Computed values

According to HSE, the Mg(Ga)–v(P) center in zincblende gallium(III) phosphide (charge -1, spin 1/2, about Cs symmetry, nucleus: Ga with 4 P at 2.35 to 2.36 Å, 3.95 Å from the atom with the most spin, mean of 2 alike) (remark: the isotropic part lacks core polarization) has a ⁶⁹Ga principal hyperfine coupling constant (smallest in magnitude) of 111 MHz, a ⁶⁹Ga principal hyperfine coupling constant (second largest in magnitude) of 113 MHz and a largest-magnitude principal value of the ⁶⁹Ga hyperfine tensor of 130 MHz.
At the HISS level, Au(In) in bixbyite indium sesquioxide (on the In site with 6 O neighbours at a mean 2.18 Å, net spin 1 μB at charge +1 and 0 μB at charge 0, in a metastable form at charge 0) (remark: one charge is never the lowest (negative U); the host also self-traps holes; such values missed their lab check) shows a FWHM at 0 K of the luminescence from hole capture by a centre of charge 0 of 0.46 eV.
At the HISS level, Sn_Ga with added H near the a-Al2O3/a-InGaZnO4 interface (2.5 Å into the amorphous InGaZnO4 from interface 2) (remark: one site in one model; includes a wider rearrangement of the stack; not checked against measurements) shows a H binding energy at fixed charge state q = +1 (free-atom reference, positive = bound) of 1.25 eV and a hydrogen binding energy (positive when bound, relative to the free atom) for EF at the bottom of the conduction band of amorphous InGaZnO4 of 2.46 eV.
At the GGA-PBEsol level, bulk diffusion of Ag in Ir (remark: the same calculation in r2SCAN missed its lab check) shows an energy penalty for substitutional occupancy by Ag relative to its most stable state there of 0.00 eV and an energy of the Ag–vacancy complex on Ir sites above the most stable Ag configuration there of 1.69 eV.
At the harmonic transition-state theory on rev-vdW-DF2 level, *HCOOH → *COOH + *H on CO*-precovered Mo(321), 9.0 CO* nm⁻² (1.11 nm² cell) (remark: this method missed its lab check on clean surfaces' barriers; the layer has a lower arrangement that the search missed; the layer rearranges into a higher form than its reference, and a lower one may exist; the search may have missed a lower arrangement of the layer; any barrier to entering the layer is left out) shows a common logarithm of the reaction probability per surface collision from the gas phase at 300 °C, layer blocking not included of 0.0.
At the r2SCAN+rVV10 level, the reaction Al-O + HBr → Al-Br + H-O of one molecule with one Al-O bond in non-crystalline Al3O3N (at one 1.95 Å bond picked for a low transition state, with the attacked Al bonded to 4 O and 1 N, and the leaving O to 3 Al at angles of 109° and 138° to the bond, in the product) (remark: a learned potential made the glass; other bonds change too; the molecule falls apart with no barrier) shows an Al···O separation of the attacked centre and the leaving atom of 2.91 Å, a distance between the attacked Al and the Br of the molecule of 2.59 Å, a distance between the attacking molecule's bromine and the transferring hydrogen of 2.10 Å and a distance between the leaving O and the transferred H of 0.98 Å.
According to r²SCAN, a Zn atom (bonded to 4 O; to 5 O without the defect; 2.35 Å from the defect) at interstitial H (charge +1; as a hydroxyl; nearest metals Zn at 2.3 Å, In at 2.5 Å, In at 2.6 Å, In at 2.8 Å and In at 2.9 Å) in non-crystalline In-Zn oxide of metal composition In:Zn = 1:2 (remark: not checked against measurements; a learned potential made the glass; without the cell's charged background, about 0.2 eV higher per unit of positive charge; with the core hole its sign may differ) has an initial-state Zn 1s core-level binding energy shift relative to the Zn average in the defect-free film of -0.13 eV and a change in the atom's initial-state Zn 1s binding energy on introducing the defect of 0.12 eV.
At the rev-vdW-DF2 level, subsurface interstitial F under the Si-terminated Mo3Si(110) surface (the most weakly bound atom of an adsorbed layer of 10.3 F atoms/nm² (7 per cell), with the others left on the surface, most stable site up to 2.15 Å deep) (remark: this method missed its lab check on pure metals; reference state: metastable, as a structure with another adatom moved lies lower) shows an E_rel with respect to F_ads of 4.81 eV.
According to ωB97X-D3(BJ), gaseous WF6(thf)⁺ (doublet, in loosely held pieces, cation of: hexafluoro(tetrahydrofuran)tungsten) has a zero point energy (ZPE) of 3.543 eV.
At the PBEsol on HSE06 geometries level, the Zn(Ga)–v(O) center in monoclinic gallia (charge 0, spin 1/2, on the O site with 3 Ga at a mean 1.91 Å and the Ga site with 6 O at a mean 2.00 Å, about C1 symmetry, nucleus: Ga with 3 O at 1.84 to 1.88 Å, with the most spin) (remark: this charge is never the stable one; the isotropic part lacks core polarization) shows a gallium-69 contact hyperfine constant of 2071 MHz and a dipolar hyperfine coupling T(⁶⁹Ga) (A∥ = A_iso + 2T) of 60.7 MHz.
According to r2SCAN+rVV10, the reaction Y-O + NH3 → Y-NH2 + H-O of one molecule with one Y-O bond in amorphous Y2O3 (at one 2.21 Å bond picked as typical, with the attacked Y bonded to 6 O, and the leaving O to 4 Y at angles of 94°, 106° and 132° to the bond, with the molecule beside it, before it reacts) (remark: a learned potential made the glass; other bonds change too) has an Y···O separation of the attacked centre and the leaving atom of 2.26 Å, a distance between the attacked Y and the N of the molecule of 3.68 Å, a distance between the attacking molecule's nitrogen and the transferring hydrogen of 1.06 Å and a distance between the leaving O and the transferred H of 1.54 Å.
At the binary-encounter-Bethe (BEB) theory on G0W0 levels//ωB97X-D3(BJ) level, gaseous BH2(NiPr2) (name: (diisopropylamino)borane) (remark: not checked against measurements) shows an electron-impact TICS at 70 eV of 22.3 Å², an electron-impact TICS at 100 eV of 21.6 Å², an electron-impact TICS at 200 eV of 17.0 Å², an electron-impact TICS at 500 eV of 9.90 Å² and an electron-impact TICS at 1000 eV of 5.98 Å².
At the HSE06 on r2SCAN geometries level, an In atom (bonded to 5 O; 3.67 Å from the defect) at an O vacancy with one H 2.7 Å away (charge -1; as H on metal; the missing O was bonded to 3 In and 1 Zn; the metals nearest to the vacant site are In at 1.5 Å, In at 2.1 Å, Zn at 2.2 Å, In at 2.4 Å and In at 3.7 Å) in non-crystalline In-Zn oxide of metal composition In:Zn = 2:1 (remark: such values missed their lab check, which had only other elements; a learned potential made the glass; it may ionize in a larger cell; metals trap two of the electrons, and in HSE06 such forms are almost never as stable as charge +1) shows a ¹¹⁵In NMR quadrupolar coupling parameter C_Q of 229 MHz.
According to PBEsol ΔSCF on r2SCAN geometries, the Sn(Hf)–Ti(Hf) center in monoclinic hafnium dioxide (charge 0, atom: Ti with 7 O at 1.90 to 2.31 Å, part of the defect) (remark: such values missed their lab check, which had only other elements) has a ΔEB(Ti 2p) relative to Ti_Hf (q = 0) of -0.03 eV.
At the optB86b-vdW on r2SCAN geometries level, vacancy-mediated migration of Bi in vanadium aluminium carbide (V2AlC) (P6_3/mmc) (on Al's site, paired with a vacancy of Al) (remark: not checked against measurements; activation energies built on it missed their lab check) shows a migration energy in the (001) plane of 0.84 eV and an energy of the highest solute–vacancy exchange transition state above the lowest-energy solute–vacancy pair of 0.46 eV.
According to r²SCAN, an O atom (bonded to 2 In and 1 Ga at 1.84 to 2.27 Å) in non-crystalline In-Ga oxide of metal composition In:Ga = 1:2 (defect-free, quenched sample 7) (remark: such values missed their lab check; a learned potential made the glass) has a ¹⁷O quadrupole coupling constant (C_Q) of 4.95 MHz and an asymmetry parameter of the nuclear quadrupole interaction of 0.56.